Simulation summary

r2SCAN+U gives CrVO4 (chromium orthovanadate) (Cmmm) a net magnetic moment of 0.50 μB per atom. DFT (r2SCAN) gives NaNiSb2 (P-3m1) a net magnetic moment of 0.00 μB per atom. DFT (r2SCAN) predicts that RbK7ZnSn (R3m) has a net magnetic moment of 0.00 μB per atom. PBE0 gives ordered Zr1.5Ti0.5GeO6 (C2) a net magnetic moment of 0.00 μB per atom. DFT (r2SCAN) gives Zr2Nb3Se (P4/nmm) a net magnetic moment of 0.00 μB per atom. r2SCAN+rVV10 gives SrAuN (Pnma) a net magnetic moment of 0.00 μB per atom. DFT (PBE) predicts that LiMgCo2P2 (P-3m1) has a net magnetic moment of 0.00 μB per atom. r2SCAN+rVV10 predicts that InTaS2 (P63/mmc) has a net magnetic moment of 0.00 μB per atom. hybrid DFT (HSE06) gives Ca3GeS4 (R3m) a net magnetic moment of 0.00 μB per atom. r2SCAN+rVV10 gives ordered Mg0.5Cd0.5SiAs2 (Pc) a net magnetic moment of 0.00 μB per atom. DFT (r2SCAN) gives C15 titanium diberyllide a net magnetic moment of 0.42 μB per atom. r2SCAN+U predicts that hexagonal WO3 (P6/mmm) has a net magnetic moment of 0.00 μB per atom. DFT (r2SCAN) gives ordered Cd0.5Zn0.5 (Pnma) a net magnetic moment of 0.00 μB per atom. r2SCAN+rVV10 gives rammelsbergite (NiAs2) (Pnnm) a net magnetic moment of 0.00 μB per atom. r2SCAN+rVV10 gives Cs2LiTl2Cl5 (I-4m2) a net magnetic moment of 0.00 μB per atom. DFT (r2SCAN) predicts that Zr2Ge2SbTe (P21/m) has a net magnetic moment of 0.00 μB per atom.